{"compound": "cubic Cu", "space_group": "Fm-3m", "system": "(111) cleavage with Ti replacing Cu atoms at the fracture plane, 4.52 Ti per nm² or 1 per 4 primitive cells of the plane, neutral cell, cut between atomic planes 2.06 Å apart, with Ti in the crystal before cleaving", "method": "DFT-r2SCAN", "Bader charge on Ti [e]": 1.34, "nearest Ti–Cu separation [Å]": 2.527, "expansion perpendicular to the sheet [Å]": 0.13}
{"compound": "Al(CH3)3 adsorbed on Rh(111)", "method": "optB88-vdW//rev-vdW-DF2", "remark": "the same calculation in rev-vdW-DF2 missed its lab check on binding energies", "harmonic Gibbs free energy of adsorption at 10 Pa and 200 °C [eV]": -0.79, "harmonic Gibbs free energy of adsorption at 10 Pa and 300 °C [eV]": -0.52, "harmonic Gibbs free energy of adsorption at 10 Pa and 400 °C [eV]": -0.25}
{"compound": "isolated Cs⁰–Lu⁰ atom pair", "system": "lowest electronic state found, relative to the separate atoms", "method": "scalar-relativistic CCSD(T)", "remark": "not checked against measurements", "two-body interaction energy at 0.4 Å separation [eV]": 8384.1, "two-body interaction energy at 0.7 Å separation [eV]": 1276.2, "two-body interaction energy at 0.8 Å separation [eV]": 756.7, "two-body interaction energy at 0.9 Å separation [eV]": 471.9, "two-body interaction energy at 1 Å separation [eV]": 306.3, "two-body interaction energy at 1.1 Å separation [eV]": 203.4}
{"compound": "amorphous Si28B6P4O75 (BPSG, 3 B : 2 P : 14 Si)", "system": "one Kr atom", "method": "PBE0-D3(BJ) on r²SCAN+rVV10 geometries", "remark": "not checked against measurements; the glass is a bond-switching model", "ΔE_sol (free gas → lowest-energy site, negative if exothermic, median over 5 cells) [eV]": -0.19}
{"compound": "gaseous In(OiPr)", "system": "name: isopropoxoindium", "method": "ωB97M-V//ωB97X-D3(BJ)", "ΔE for cation relaxation from the neutral equilibrium structure [eV]": -0.30}
{"compound": "atomic F adsorbed on Si-terminated C54-TiSi2(111)", "method": "rev-vdW-DF2", "remark": "this method missed its lab check", "adsorbate binding energy (negative = attractive) [eV]": -5.02, "E_form using HF gas and H2 gas as references [eV]": -1.13}
{"compound": "diamond cubic Si", "space_group": "Fd-3m", "system": "Ga_{Si}–Fe_{i} center, charge 0, spin 3/2, about C3v symmetry, nucleus: Fe with 9 Si at 2.44 to 2.80 Å and 1 Ga at 2.49 Å, part of the defect and with the most spin", "method": "r²SCAN on HSE06 geometries", "Voronoi atomic spin population ρ [electrons]": 2.626}
{"compound": "a C dangling bond (backed by three Si, a C adatom over a second-layer C) near the interface of SiO2 on the polar faces of 4H-SiC (model 2)", "system": "0.4 Å into the amorphous SiO2 from interface 1, the Si face, (0001), of 4H-SiC against SiO2", "method": "DFT-HSE06", "remark": "one site in one model; this method missed its lab check", "(+1/0) charge transition level above the VBM of 4H-SiC [eV]": 2.53}
{"compound": "Al2O3 (amorphous, 7.2 surface OH per nm²)", "system": "surface O atom (bonded to H, and to C of the adsorbate; 0.2 Å below the adsorbate-free surface's top heavy atom) beside reacted CF2 (turned into CH2F2O (with H2O from the slab, with no bond to the surface)), coverage 0.90 per nm²", "method": "r²SCAN+rVV10", "remark": "one small patch, and a learned potential made the glass; the surface is metastable, as it has a lower form; other products may be lower", "bonded O–H distance [Å]": 0.97, "O–C bond length to the adsorbate [Å]": 1.37}
{"compound": "SiClCH3(ads) → CH3(ads) + SiCl(ads) on RhSi(011) with Si termination, MnP structure type, axes b < a < c", "method": "optB88-vdW//rev-vdW-DF2", "remark": "the same calculation in rev-vdW-DF2 missed its lab check", "activation barrier relative to the adsorbed reactant [eV]": 1.00}
{"compound": "B1-phase AlN with Zn occupying 4.17% and Si occupying 4.17% of cation sites", "system": "stress-free, one quasi-random Al44Zn2Si2N48 cell", "method": "DFT-PBEsol", "remark": "not checked against measurements", "cell length a [Å]": 4.051}
{"compound": "gaseous SiHMe2", "system": "name: hydridodimethylsilicon", "method": "ωB97M-V//ωB97X-D3(BJ)", "ΔE for cation relaxation from the neutral equilibrium structure [eV]": -0.95, "E(anion//anion) − E(anion//neutral) [eV]": -0.56}
{"compound": "hydrogenated amorphous silicon nitride (SiN:H) with 20% H (modelled as Si44N62H26)", "system": "one H2O molecule, at one cell's bottleneck, in a ring of 9 Si and 9 N atoms, centred 1.7 Å from the nearest atom of the undisturbed glass, closest contact H to H 1.36 Å", "method": "r²SCAN+rVV10", "remark": "the glass is a bond-switching model; for the intact gas, which may also react with the glass", "length of the activated jump [Å]": 4.4, "Δr_max of the glass atoms (initial to final state of the jump) [Å]": 0.4, "E_TS − E(shallower site) for that single hop at coarser settings [eV]": 0.57, "activation energy for that single hop out of the deeper well (coarser computational settings) [eV]": 0.94}
{"compound": "cubic BN", "space_group": "F-43m", "system": "Ni_{i} center", "method": "r²SCAN with HSE06 band edges", "remark": "a lower state may be missing", "zero-phonon transition energy for electron capture by the q = +1 defect [eV]": 3.77, "relaxation energy E_rel (electron capture, initial charge +1) [eV]": 1.19, "average phonon energy for electron capture in charge state +1 [meV]": 85, "lower-bound estimate of the Huang–Rhys parameter S for electron trapping in charge state +1": 14.1, "classical activation energy for non-radiative electron capture by a centre of charge +1 [eV]": 1.39, "emission linewidth at room temperature for electron capture by the +1 charge state [eV]": 0.78}
{"compound": "La2B3Cl", "space_group": "P-6m2", "system": "r2SCAN structure", "method": "DFT-PBEsol", "⟨v_F⟩ [×10⁵ m/s]": 2.35}
{"compound": "hydroxylated m-ZrO2(-111) with 4.5 bridging OH/nm²", "system": "reaction [C4H9S]* + Ru(EtCp)2 → EtCp* + [C4H9S]Ru(EtCp)* (Ru(EtCp)2 = bis(ethylcyclopentadienyl)ruthenium) at a full inhibitor layer of butanethiol (bound by BuSH + OH* → C4H9S* + H2O; 3.0 per nm²), less one molecule per cell,, 1.33 nm² cell", "method": "HSE06-D3(BJ)//r²SCAN+rVV10", "remark": "not checked against measurements", "ΔE_rxn (separated reactants → adsorbed products) [eV]": 0.65}
{"compound": "a-SiO2 with an OH site density of 4.1 sites/nm²", "system": "reaction MoF6 → MoF5* + F* at a full inhibitor layer of bis(dimethylamino)dimethylsilane (bound by SiMe2(NMe2)2 + H* → SiC4H12N* + C2H7N; 2.1 per nm²), 1.45 nm² cell, gas at 10 Pa", "method": "transition-state theory on optB88-vdW//r²SCAN+rVV10", "remark": "not checked against measurements; one patch of a glass that a learned potential made; the slab has a lower form; with estimated vibrations", "log10 of the rate constant from the adsorbed state in s⁻¹ at 400 °C": -3.0}
{"compound": "LuPtIn", "space_group": "P-62m", "system": "r2SCAN structure", "method": "HSE06 + Boltzmann transport with a constant mean free path", "remark": "the same calculation in r2SCAN missed its lab check; so anisotropic that a polycrystal's value can lie far from the mean", "low-field ordinary Hall constant at 295 K for a field applied along the a direction (positive if hole-like) [×10⁻¹⁰ m³/C]": 1.18, "ordinary Hall coefficient R_0 in the low-field limit (T = 295 K, H ∥ c, negative for electrons) [×10⁻¹⁰ m³/C]": 4.15, "orientationally averaged weak-field ordinary Hall coefficient at 295 K [×10⁻¹⁰ m³/C]": 2.17}
{"compound": "Σ15 (5-12)[11-2] symmetric tilt grain boundary in rock-salt MgO", "method": "DFT-PBEsol", "remark": "from thin grains and few k-points, so it can be tenths of an eV off", "highest occupied state energy referenced to the bulk valence-band maximum [eV]": 0.12, "lowest unoccupied state relative to the bulk CB minimum [eV]": -1.26}
{"compound": "wurtzite BeO", "space_group": "P63mc", "system": "Cu_{i} center, with the pure elements as reservoirs", "method": "rev-vdW-DF2 with HSE06 band edges", "remark": "a lower state may be missing; not checked against measurements", "formation energy (E_F = E_g/2) [eV]": 8.26, "defect charge state q (E_F at midgap) [e]": 1}
{"compound": "hydroxylated β-Ga2O3(010), with 5.8 terminal OH and 5.8 bridging OH per nm², after adsorbing 4.4 HCl per nm²", "system": "1.37 nm² cell", "method": "r²SCAN+rVV10", "pre-modification mean Bader charge of surface Ga that becomes bonded to 1 added Cl [e]": 2.00, "mean net atomic charge (Bader) after modification, surface Ga with 1 added Cl neighbors [e]": 2.01, "initial mean bond distance to back-bonded O neighbours, intact bonds, for surface Ga that takes up 1 added Cl [Å]": 1.939, "mean bond distance from surface Ga carrying 1 added Cl to its back-bonded O neighbours, intact bonds, after modification [Å]": 1.953}
{"compound": "RuCp2 adsorbed on bare β-Si3N4(0001)", "system": "coverage 0.67 per nm², intact", "method": "rev-vdW-DF2//r²SCAN+rVV10", "remark": "not checked against measurements; partly dissociated, with a bond stretched by over 18%; the surface is metastable, as it has a lower form", "electronic adsorption energy ΔE_ads, exothermic negative [eV]": -2.41}
{"compound": "gas-phase reaction [Ga(OtBu)]2 → 2 Ga(OtBu)", "method": "r²SCAN-D4//PBE0-D3(BJ)", "remark": "not checked against measurements", "dissociation enthalpy (T = 298 K) [kJ/mol]": 117.5}
{"compound": "isolated C⁰–I⁰ atom pair", "system": "lowest electronic state found, spin-unrestricted", "method": "scalar-relativistic r²SCAN", "difference between the numbers of majority- and minority-spin electrons at 0.5 Å": 3, "difference between the numbers of majority- and minority-spin electrons at 0.6 Å": 3, "difference between the numbers of majority- and minority-spin electrons at 0.7 Å": 1, "difference between the numbers of majority- and minority-spin electrons at 0.8 Å": 3, "difference between the numbers of majority- and minority-spin electrons at 0.9 Å": 3, "difference between the numbers of majority- and minority-spin electrons at 1 Å": 3}
{"compound": "hydroxylated rutile-phase SnO2(110) bearing 4.7 terminal and 4.7 bridging OH groups per nm²", "system": "reaction O-H* + MoO2Cl2 → O-MoO2Cl* + HCl (first ligand exchange), 1.29 nm² cell", "method": "rev-vdW-DF2//r²SCAN+rVV10", "remark": "not checked against measurements; sensitive to the slab's thickness", "adsorption energy before reaction (negative if bound) [eV]": -0.68, "reaction energy ΔE, separated reactants → separated products [eV]": -0.07, "E_rxn at the most stable site found (separated products vs. separated reactants) [eV]": -0.12, "E(adsorbed products) − E(separated reactants), before desorption [eV]": -0.14, "product desorption energy [eV]": 0.07}
{"compound": "Ta grown pseudomorphically on clean TiN(111) with Ti termination", "method": "r²SCAN+rVV10", "smaller principal misfit strain relative to its own bcc (110) plane (tensile positive) [%]": -9.3, "larger principal misfit strain relative to its own bcc (110) (tensile positive) [%]": 11.1, "lattice mismatch strain of the film against fcc (111) at the same volume per atom (positive if the film is stretched) [%]": 1.8}
{"compound": "zinc-blende GaP", "space_group": "F-43m", "system": "V_{Ga}–V_{P} center, charge -1, spin 1/2, about Cs symmetry, nucleus: P with 4 Ga at 2.36 to 2.37 Å, 5.84 Å from the atom with the most spin, mean of 2 alike", "method": "r²SCAN on HSE06 geometries", "remark": "this charge is never the stable one", "Voronoi atomic spin population ρ [electrons]": 0.009}
{"compound": "amorphous In-Ga-Zn-O (In:Ga:Zn = 1:1:2)", "system": "Zn atom (bonded to 4 O; to 5 O without the defect; 2.42 Å from the defect) at an O vacancy (charge +2; the missing O was bonded to 1 In, 1 Ga and 2 Zn; nearest metals Zn at 2.4 Å, In at 2.5 Å, Zn at 2.7 Å, Zn at 2.9 Å and Ga at 3.0 Å)", "method": "LAK on r²SCAN geometries", "remark": "such values missed their lab check; a learned potential made the glass; includes a lasting rearrangement of the glass", "⁶⁷Zn quadrupolar coupling constant C_Q [MHz]": 21.0}
{"compound": "interfacial Al at coincident Cu(111)/Ti(0001)", "system": "one solute atom per 0.66 nm², matched at 4:3 surface cells, rotated by 30°, Ti strained by -0.6% and -0.6%", "method": "DFT-r2SCAN", "remark": "not checked against measurements; an idealized interface, with no sites tried inside the Ti; the conductor would break within itself first", "solute segregation energy to the free Cu fracture surface relative to a substitutional site in bulk Cu (negative if bound) [eV]": -0.18}
{"compound": "bare Ag(111) substrate", "system": "ordered monolayer of the thiol C6H5F9S (R-SH → RS* + ½ H2, R = 1H,1H,2H,2H-perfluorohexyl), 3.47 molecules per nm², 1 per cell", "method": "BEEF-vdW on rev-vdW-DF2 geometries", "remark": "not checked against measurements; without the metal adatoms that real thiolates bind", "per-molecule reaction energy ΔE_r (from the uncoated surface and gaseous reactant, ΔE_r < 0 favorable) [eV]": -0.88}
{"compound": "N on O's site in amorphous InGaZnO4 (cooled at 270 K/ps)", "system": "at an O site originally bonded to Zn at 1.89 Å, Zn at 1.95 Å, Zn at 2.10 Å, In at 2.17 Å", "method": "HSE06 (relaxed in HSE06)", "remark": "a learned potential made the glass; not checked against measurements, and a related check on crystals missed; one site in one model", "charge-state transition level (0/1+) under the CBM [eV]": 0.79, "charge-state transition level (1-/0) under the CBM [eV]": 1.25, "charge-state transition level (1-/1+) referenced to the VBM [eV]": 1.43, "charge-state transition level (0/1+) referenced to the VBM [eV]": 1.66, "charge-state transition level (1-/0) referenced to the VBM [eV]": 1.20}
{"compound": "gaseous Mo(CO)3(NH3)⁻", "system": "doublet, anion of: amminetricarbonylmolybdenum", "method": "ωB97X-D3(BJ)", "maximum C–Mo–N valence angle [°]": 172}